DFT results

Calculations on Ga1 In3 N4 (Pm) with LDA yield a computed gap between filled and empty levels of 0.133 eV.